Calculated properties

Q: What does vdW-DF-C09 give for a (11-20)-oriented surface of CrN (chromium mononitride) (P-6m2) (d_slab = 9.4 Å)?
A: The electronic density of states near the Fermi level (within about 0.2 eV) is 0.908 states/eV per atom.

Q: What does PBE give for a (1 0 0)-oriented surface of YNi2B2C (yttrium nickel borocarbide) (I4/mmm) (d_slab = 7.0 Å)?
A: The electronic density of states near the Fermi level (within about 0.2 eV) is 0.481 states/eV per atom.

Q: What does LDA give for the TiSiGe(1 0 0) surface (C2/m) (d_slab = 13.7 Å)?
A: The electronic density of states near the Fermi level (within about 0.2 eV) is 0.345 states/eV per atom.

Q: What does WC give for the (0001) surface of hcp Ru (P63/mmc) (17.2 Å film)?
A: The electronic density of states near the Fermi level (within about 0.2 eV) is 1.012 states/eV per atom.

Task: estimate the PBEsol result for the (110) surface of TaZrCN (P4/mmm) (6.7 Å film).
Answer: electronic density of states near the Fermi level (within about 0.2 eV) 0.360 states/eV per atom

Q: What does PBE give for the (001) surface of rock-salt TaC (Fm-3m) (6.7 Å film)?
A: The electronic density of states near the Fermi level (within about 0.2 eV) is 0.332 states/eV per atom.

Task: estimate the PBEsol result for the L12 Au3Ni(1 1 1) surface (d_slab = 11.5 Å) (remark: doubtful).
Answer: electronic density of states near the Fermi level (within about 0.2 eV) 0.729 states/eV per atom

Task: estimate the PBEsol result for an ultrathin sheet of NbWS4 (Cm) (1-layer).
Answer: electronic density of states near the Fermi level (within about 0.2 eV) 0.459 states/eV per atom

Task: estimate the vdW-DF-C09 result for the VWN2(1 0 0) surface (Imm2) (d_slab = 8.4 Å).
Answer: electronic density of states near the Fermi level (within about 0.2 eV) 0.427 states/eV per atom

Q: What does r²SCAN+rVV10 give for the B19 MoIr(1 0 0) surface (d_slab = 11.1 Å)?
A: The electronic density of states near the Fermi level (within about 0.2 eV) is 0.823 states/eV per atom.

Q: What does PBEsol give for the VCoSi(1 0 0) surface (Pnma) (d_slab = 11.8 Å)?
A: The electronic density of states near the Fermi level (within about 0.2 eV) is 0.730 states/eV per atom.

Task: estimate the PBE result for the AuCuSn2(10-10) surface (P-3m1) (d_slab = 14.7 Å) (remark: doubtful).
Answer: electronic density of states near the Fermi level (within about 0.2 eV) 0.386 states/eV per atom

Task: estimate the r²SCAN result for a (0 0 1)-oriented surface of vaesite (nickel disulfide) (d_slab = 5.5 Å).
Answer: electronic density of states near the Fermi level (within about 0.2 eV) 0.425 states/eV per atom

Q: What does r²SCAN give for the zincblende niobium mononitride(1 1 0) surface (F-43m) (d_slab = 13.5 Å) (remark: doubtful)?
A: The electronic density of states near the Fermi level (within about 0.2 eV) is 0.189 states/eV per atom.

Task: estimate the PBE result for the (100) surface of WMoSi4 (C2/m) (7.8 Å film).
Answer: electronic density of states near the Fermi level (within about 0.2 eV) 0.479 states/eV per atom

Q: What does PBE give for FeSe (iron(II) selenide) (P4/nmm) (remark: doubtful)?
A: The electronic density of states near the Fermi level (within about 0.2 eV) is 0.757 states/eV per atom and the Fermi-surface average of vF is 2.450 10⁵ m/s.

Task: estimate the LDA result for CoNiGeSi (Pmm2).
Answer: electronic density of states near the Fermi level (within about 0.2 eV) 0.509 states/eV per atom and Fermi-surface average of vF 3.266 10⁵ m/s

Task: estimate the PBEsol result for a (001) film of Ni2Cu3 (about 12 Å thick ({110} on the underlying cubic axes), with Ag for the outermost Cu) (remark: doubtful).
Answer: electronic density of states near the Fermi level (within about 0.2 eV) 0.817 states/eV per atom

Task: estimate the PBEsol result for the (0001) surface of D019 Ti3Sn (P63/mmc) (9.4 Å film).
Answer: electronic density of states near the Fermi level (within about 0.2 eV) 1.480 states/eV per atom

Task: estimate the PBEsol result for the ordered Hf0.5Zr0.5Si(0 1 0) surface (Pmc21) (d_slab = 5.2 Å).
Answer: electronic density of states near the Fermi level (within about 0.2 eV) 1.016 states/eV per atom

Task: estimate the RPBE result for ε-Ag3Sn.
Answer: electronic density of states near the Fermi level (within about 0.2 eV) 0.273 states/eV per atom

Task: estimate the PBEsol result for the (11-20) surface of PdZn (R-3m) (5.7 Å film).
Answer: electronic density of states near the Fermi level (within about 0.2 eV) 0.454 states/eV per atom

Q: What does PBEsol give for HfIrSi2 (Pmn21)?
A: The electronic density of states near the Fermi level (within about 0.2 eV) is 0.404 states/eV per atom.

Task: estimate the LDA result for a (10-10)-oriented slab of NiCdSn2 (thickness: approx. 7 Å, indexing: ordered cell, substitution: Pb for outermost Sn).
Answer: electronic density of states near the Fermi level (within about 0.2 eV) 0.681 states/eV per atom

Q: What does PBE give for AuAg (R-3m)?
A: The electronic density of states near the Fermi level (within about 0.2 eV) is 0.290 states/eV per atom and the Fermi-surface average of vF is 13.19 10⁵ m/s.

Task: estimate the LDA result for CrTiCN (P4/mmm) (remark: not the ground state).
Answer: electronic density of states near the Fermi level (within about 0.2 eV) 0.786 states/eV per atom, Fermi-surface average of vF 3.045 10⁵ m/s, spin polarisation in the vicinity of the Fermi level 44.60 % and maximum atom-resolved spin moment 1.292 μB

Task: estimate the r²SCAN result for a (11-20) film of BaSn5 (about 8 Å thick) (remark: doubtful).
Answer: electronic density of states near the Fermi level (within about 0.2 eV) 0.641 states/eV per atom

Task: estimate the LDA result for the B2 ScAg(1 1 0) surface (Pm-3m) (d_slab = 9.7 Å).
Answer: electronic density of states near the Fermi level (within about 0.2 eV) 1.107 states/eV per atom

Task: estimate the LDA result for CaF2-type AuIn2.
Answer: electronic density of states near the Fermi level (within about 0.2 eV) 0.348 states/eV per atom and Fermi-surface average of vF 11.68 10⁵ m/s

Task: estimate the PBE+D3(BJ) result for an ultrathin sheet of ZnSiCS (R3m) (N = 2 layers).
Answer: electronic density of states near the Fermi level (within about 0.2 eV) 0.228 states/eV per atom

Task: estimate the revPBE result for a (111)-oriented slab of Al (aluminum) (~12 Å thick, outermost Al replaced by Sb) (remark: doubtful: the k-mesh, or the interpolation on it, may be too coarse).
Answer: electronic density of states near the Fermi level (within about 0.2 eV) 0.411 states/eV per atom

Task: estimate the LDA result for the (001) surface of Ta2VC3 (Immm) (9.1 Å film).
Answer: electronic density of states near the Fermi level (within about 0.2 eV) 0.567 states/eV per atom